First-principles data

the reaction SiH3CH3* → CH3* + SiH3* on Si-terminated NbSi2(10-12) precovered with 13.7 Si per nm², 1.53 nm² cell
functional: harmonic transition-state theory on rev-vdW-DF2
remark: this method missed its lab check on clean surfaces' barriers; the layer has a lower arrangement that the search missed
log10 of the forward rate coefficient in s⁻¹ at 200 °C: -5.7
log10 of the forward rate coefficient in s⁻¹ at 300 °C: -2.8
log10 of the forward rate coefficient in s⁻¹ at 400 °C: -0.8
log10 of the reactive sticking coefficient at 300 °C: -14.5

adsorbate-free Rh(111), C atom (in C5H7O2; bonded to H and 2 C, and to Rh of the surface) of the adsorbed product of the step Cu(acac)2 → Cu(acac)* + acac*, 1.01 nm⁻² coverage
functional: PBEsol ΔSCF on r2SCAN+rVV10 geometries
remark: its lab check passed, but had no case like this; the product may have lower forms
C 1s core-level binding energy (CLBE, Fermi-level reference, aligned to one measured peak): 283.97 eV

isolated slab with 8 metal-atom layers built from bulk non-polar Pbcn Hf₀.₅Zr₀.₅O₂ in the (011) orientation, 4.9 x 5.7 x 5.2 Å reference cell for hkl, interleaved Hf and Zr planes, top and bottom surfaces each with 2 H₂O adsorbed per 38 Å² cell
functional: r2SCAN+rVV10
remark: not checked against measurements; it may have no barrier to the lower form; sensitive to the arrangement of H; only metastable
percent change in the distance between cation planes 7 and 8 with respect to the bulk (counting from the side with the higher vacuum level): -6.3 %

reaction Co(tmeda)Cl2* → Co(tmeda)Cl* + Cl* on Co(0001), tmeda: tetramethylethylenediamine
functional: r2SCAN+rVV10//rev-vdW-DF2
remark: this method puts whole depositions too far uphill; a bond is so stretched that an adsorbate may be little more than its pieces; a pose with a barely broken bond is lower
reaction energy with each species adsorbed separately: 0.14 eV

amorphous ternary oxide containing indium and gallium in a mole ratio of 1 to 5, O atom (bonded to 3 Ga; 3.69 Å from the defect) at an O vacancy (charge 0; the missing O was bonded to 1 In and 2 Ga; nearest metals Ga at 1.3 Å, Ga at 1.8 Å, In at 2.4 Å, Ga at 3.3 Å and Ga at 3.6 Å)
functional: LAK on r2SCAN geometries
remark: such values missed their lab check; a learned potential made the glass
¹⁷O quadrupolar coupling constant C_Q: 5.08 MHz

bare Cu2O(111), Zn atom (in C2H5Zn; bonded to C, and to 2 O and Cu of the surface) of reacted ZnEt2 (split into C2H5Zn (on Cu and O) and C2H5O (with O from the slab, with no bond to the surface)), coverage 0.81 per nm²
functional: PBEsol ΔSCF on r2SCAN+rVV10 geometries
remark: its lab check passed, but had no case like this; another termination may be more stable; the surface is metastable, as it has a lower form; includes a rearrangement of the slab; its calibration, in a metal, may not carry over; other products may be lower
BE(Zn 2p3/2) relative to E_vac of the surface prior to adsorption (single-line experimental calibration): 1026.91 eV

bulk BP (F-43m) in which S substitutes for 3.12% of the P (N_S = 1.3×10²¹ cm⁻³), periodically repeated neutral dopants, lattice constants fixed at the undoped r2SCAN values, no SOC
functional: DFT (r2SCAN)
remark: the same calculation in HSE06 missed its lab check
Fermi level position with respect to the valence band edge (E_F − E_v): 1.692 eV
electron Drude effective mass: 0.434 m_0
bare plasma energy: 2.06 eV

a-InGaZnO₄ (6.9 OH/nm²), reaction O-H* + Sn(OMe)4 → O-Sn(OMe)3* + MeOH (first ligand exchange), 1.16 nm² surface cell
functional: HSE06-D3(BJ)//r2SCAN+rVV10
remark: not checked against measurements; one patch of a glass that a learned potential made
adsorption energy prior to reaction (negative values indicate binding): -2.88 eV
energy of the separated products relative to the separated reactants: -1.81 eV
ΔE from infinitely separated reactants to infinitely separated products for the best of the sites tested: -2.06 eV
reaction energy ΔE_r before product desorption, referenced to the separated reactants: -2.62 eV
energy required to desorb the gaseous product: 0.82 eV

Si(110):F (1 F per top Si), etch step (*Si)(*SiF)2SiF + H2O(g) → (*Si)(*SiF)2Si(OH) + HF(g) (H2O replacing F), 1.25 nm² supercell
functional: HSE06-D3(BJ)//r2SCAN+rVV10
remark: not checked against measurements
pre-reaction adsorption energy (negative = favorable): -0.31 eV
energy of the separated products relative to the separated reactants: 0.16 eV
reaction energy before product desorption (relative to isolated reactants): 0.44 eV

amorphous In-Ga-Zn oxide (In:Ga:Zn = 2:1:3), Ga atom (bonded to 4 O; 2.91 Å from the defect) at an O vacancy holding one H (charge -1; as H on metal; the missing O was bonded to 2 In and 2 Zn; nearest metals In at 1.4 Å, In at 2.3 Å, Zn at 2.4 Å, Zn at 3.1 Å and Zn at 3.1 Å)
functional: DFT (r2SCAN)
remark: such values missed their lab check; a learned potential made the glass; it may ionize in a larger cell; metals trap two of the electrons, and in HSE06 such forms are almost never as stable as charge +1
C_Q(⁷¹Ga): 19.5 MHz
electric field gradient asymmetry parameter: 0.80

Nb2N (P-31m), interstitial C, another low site, C takes a site of N and pushes that atom out, C next to 6 Nb and 1 N, host N displaced off the lattice sites, 0.14 Å from the nearest ideal N site
functional: RPBE on rescaled r2SCAN geometries
remark: not checked against measurements; the lowest interstitial has a host atom off its site, which may take a high barrier to reach
energy relative to r2SCAN's most stable site (C next to 6 Nb, host N displaced off the lattice sites), without zero-point energy: 0.04 eV

W₂N (I4₁/amd), freestanding [110]-oriented nanowire, 0.55 nm in diameter,, 12 atoms per unit cell, composition W₈N₄, T = 300 K, transport along the wire axis
functional: RPBE on rescaled r2SCAN geometries
remark: not checked against measurements; partly reconstructed from the ideal cut; functionals differ widely on its moments; its moments gain little, and may vanish with more k-points; gapped, so only thermal carriers conduct and the value is very unsure
G_ball: 0.360 G₀
ballistic electrical conductance divided by cross-section area: 0.115 ×10¹⁵ S/m²
conductance per unit cross section relative to bulk in the ballistic limit: 0.132
ratio of electrical conductivity to that of the bulk for a common constant relaxation time: 0.0217
relative contribution of the higher-conductance spin channel to the ballistic conductance: 66 %